DFT results

We ran r2SCAN+rVV10 on a neutral Ge vacancy in AgGeTaO5 in C2/c (32-atom cell, from the pure elements) and found that its defect formation enthalpy ΔH$_f$ is 8.4 eV.
We ran HSE12s on NaTi$_5$Se$_8$ in C2/m, monoclinic and found that its DOS near E$_F$ (about ±0.4 eV) is 0.398 states/eV per atom.
When a (110)-oriented BaSrPt surface in F$\bar{4}$3m, cubic (5.3 Å film) is calculated with r2SCAN+SOC (remark: doubtful: it includes the strain energy of another functional's geometry), the surface formation energy is 0.5 J/m2.
We ran GGA-PBEsol on a neutral missing zinc atom (site 3 of 5) in HgZn$_5$S$_6$ in P3m1, trigonal (36-atom cell, from the pure elements) and found that its defect formation enthalpy ΔH$_f$ is 4.0 eV.